DFT results

According to Boltzmann transport with scattering in proportion to the density of states (r²SCAN's bands fitted to HSE06's, with spin-orbit coupling), NaCl-type lanthanum nitride (temperature: 600, bands: hse06) has a thermopower of the undoped material at 600 K with DOS-proportional scattering of -516 uV/K.
According to r²SCAN+rVV10, cubic TlBi3 [Pm-3m] has a D_calc of 11.21 g/cm3, a formation energy with respect to competing phases of 125 meV atom⁻¹, a cohesive energy of 2.38 eV atom⁻¹ and a DOS at E_F of 0.44 per eV per atom.